Calculated properties

We ran DFT-r2SCAN on Mn2Rh9Cu [No. 123] and found that its magnitude of C_Q(Cu) is 0.482 MHz and its highest ν_NQR(Cu) is 0.245 MHz.

We ran DFT-r2SCAN on Sc2Hf4In3N3 [No. 15] and found that its formation enthalpy is -1.23 eV atom⁻¹.

When Pd3Ag2Sb2 [No. 166] is calculated with DFT-r2SCAN, the V/N is 18.3 Å³ per atom.

When TbHoNCl3 [No. 12] is calculated with r2SCAN+rVV10 (remark: 4f levels left out), the calculated minimum direct band gap is 3.01 eV.

When Pt2CuAu [No. 12] is calculated with DFT-r2SCAN, the Fermi-level DOS projected onto Pt 5d orbitals (per eV per Pt atom) is 0.61, the Fermi-level DOS projected onto Cu 3d orbitals (per eV per Cu atom) is 0.11 and the Fermi-level DOS projected onto Au 5d orbitals (per eV per Au atom) is 0.10.

We ran DFT-HSE06 on K3Cr4O12(PO4) [No. 9] and found that its calculated minimum direct band gap is 4.38 eV and its calculated fundamental gap including spin–orbit effects is 4.37 eV.

We ran DFT-r2SCAN on CaZnP [No. 12] and found that its r²SCAN bandgap excluding SOC is 0.96 eV.

When Ba2AuAl7 [No. 115] is calculated with DFT-r2SCAN, the ρλ along the worst axis is 42.9 ×10⁻¹⁶ Ω m².